Computed values

compound	space group	theory	result
Ti4B4CO	R3m	phonons alone in r2SCAN, at 300 K	mean free path of electrons at 300 K in r2SCAN 11.4 nm
Tl2Hg4AlCl9	P1	HSEsol	theoretical band gap 4.12 eV